Calculated properties

- YZr3N4 (Pm-3m, No. 221): DFT-PBEsol DOS near EF (about ±0.2 eV) 0.289 states/eV per atom, modulus of rigidity (Hill average) 163.1 GPa, isotropic Young's modulus in the Voigt–Reuss–Hill (VRH) scheme 400.1 GPa, single-crystal elastic constant C11 520.9 GPa, single-crystal elastic constant C12 105.3 GPa, single-crystal elastic constant C44 138.6 GPa
- NbW3 (Immm, No. 71): DFT-r2SCAN isotropic aggregate VS 2.765 km s⁻¹, Debye temperature (elastic) 362.3 K
- MnSc2S2Se2 (P1, No. 1): BEEF-vdW magnetization M 0.71 μB/atom
- LuGa3Al2 (P-3m1, No. 164): r²SCAN-L enthalpy of formation -0.23 eV/atom
- Ba2Ga2Al2Se5S3 (P1): DFT-PBEsol enthalpy of formation -1.25 eV/atom
- ordered Sc0.5Al0.5N (P-4m2, No. 115), under biaxial strain of +2% in the (110) plane: DFT-HSE06 theoretical energy band gap 3.38 eV
- K2SeI4 (I4/mmm): optB88-vdW (remark: without LO-TO splitting) top zone-centre optical mode 143 cm^-1
- KAlO2 (I-42d, No. 122): MS1 enthalpy of formation -2.70 eV/atom; vs experiment: KAlO2 (Pbca): formation enthalpy = -1141 kJ/mol, or -2.956 eV/atom (298 K)
- Na2AlI3 (Immm): DFT-r2SCAN theoretical density 3.586 g/cm^3, average distance from each atom to its closest neighbor 3.240 angstrom, a 4.616 angstrom, unit-cell parameter b 6.536 angstrom, c-axis lattice parameter 13.93 angstrom, average distance from the Al site to its 6 nearest neighbors 3.311 angstrom
- Ag3Cu (Pmm2): DFT-PBEsol enthalpy of formation 0.09 eV/atom
- BaRhAl6 (P4/mmm, No. 123): PET-OMAD-S (machine-learned potential) cell volume per atom 20.1 Å³ per atom
- CsCl-type RhAl: HSE03 theoretical energy band gap 0.00 eV
- Al3BP3As (Pmm2, No. 25), (001)-plane biaxial strain: +1%, cell clamped out of plane: ωB97X theoretical energy band gap 6.03 eV
- Ti4NbVSi4 (P4/m, No. 83): SCAN DOS near EF (about ±0.4 eV) 0.535 states/eV per atom
- Pb4HgTeSe4 (I4/m, No. 87): GFN1-xTB (tight binding) modulus of rigidity (Hill average) 41.27 GPa, isotropic Young's modulus in the Voigt–Reuss–Hill (VRH) scheme 106.1 GPa, single-crystal elastic constant C11 205.6 GPa, single-crystal elastic constant C12 44.39 GPa, single-crystal elastic constant C13 -0.71 GPa, single-crystal elastic constant C33 243.5 GPa
- ZrSSe (Pnma): DFT-PBEsol (remark: without LO-TO splitting) top zone-centre optical mode 303 cm^-1